Simulation summary

Crystal; Space group; Method; Interlayer sliding barrier [meV/Å²]; Energy barrier for interlayer sliding at the more resistant gap if two exist [meV/Å²]
PdPt₂S₆; P3̄1m, no. 162; r²SCAN+rVV10; 4.23; 4.23
AlSeCl; Pnnm, no. 58; r²SCAN+rVV10; 0.00; 0.00